Calculated properties

We ran r2SCAN on B3 Lu1 O9 Sr3 (#148) and found that its volume is 12.7 Å³/atom. We ran r2SCAN on Ag1 Ca2 Ga5 (#63) and found that its field gradient Vzz (Ag) is 11.8 ×10²¹ V/m² and its field gradient's asymmetry (Ag) is 0.06.